crystal; space group; system; functional; remark; net spin magnetic moment per cell [μ_B]; highest spin moment of any atom [μ_B]
rhombohedral ordered AlP0.4As0.6; R3m; neutral P vacancy defect (Vac_P) (site 1 of 2), 40-atom cell; SCAN; doubtful: the moment doesn't fit the electron count, so bands are partly filled on this k-mesh; 0.778; 0.052
triclinic Bi3SbSe3Te3; P1; Ti replacing Bi (Ti_Bi) (site 1 of 3), 1 in 9; PBE+D3(BJ); doubtful: the moment doesn't fit the electron count, so bands are partly filled on this k-mesh; 0.767; 0.547